Formula, Symmetry, Functional, Elastic constant C33 [GPa], Elastic constant C44 [GPa], Poisson's ratio (Hill average), Longitudinal speed of sound in a polycrystal [km/s], Transverse speed of sound in a polycrystal [km/s], Elastic Debye temperature [K]
LaNiRuGe₂, I-4m2, DFT-PBEsol, 157.7, 82.38, 0.275, 5.051, 2.816, 358.8
TaIr₃Si₂, P4/mmm, DFT-r2SCAN, 445.8, 114.1, 0.315, 5.299, 2.753, 381.6
Mg₄IrCu₂, R-3m, DFT-PBEsol, 111.3, 35.31, 0.312, 4.430, 2.315, 302.1
V6Mo, R-3, DFT-PBEsol, 277.0, 70.61, 0.386, 6.233, 2.690, 382.2